Computed values

A Ga_Si center (site 2 of 2) in GeSi5N8 (I-4) (1 in 10) was studied in RPBE (remark: doubtful: it includes the strain energy of another functional's geometry), where its substitution energy equals 2.92 eV.